Within r²SCAN, the 119Sn Mössbauer resonance in Ni9 Sn1 V2 in P4/mmm is found to have an isomer shift against CaSnO3 or SnO2 (Sn) of 1.35 mm/s, a quadrupole splitting (Sn) of -0.15 mm/s, a field gradient Vzz (Sn) of 1.86 ×10²¹ V/m² and a field gradient's asymmetry (Sn) of 0.00. Within r2SCAN+rVV10, Cl1 F1 I1 U1 in R3m is found to have an electron density of states mass of 1.9 m_e, an effective density of conduction states at 300 K of 6.5e+19 per cm³, a distance to the next conduction band of its spin of 0.09 eV, a hole density of states mass of 33 m_e, an effective density of valence states at 300 K of 4.7e+21 per cm³ and a distance to the next valence band of its spin of 0.00 eV. Within r²SCAN, Sm3TaO7 in C2221 is found to have a nearest neighbours (Ta–O) of 1.93 Å and a nearest neighbours (Sm–O) of 2.27 Å. Within r²SCAN, B6 V2 Zr1 in P6/mmm is found to have a permittivity at 633 nm (ε1) of -1.3 and a permittivity at 633 nm (ε2) of 16.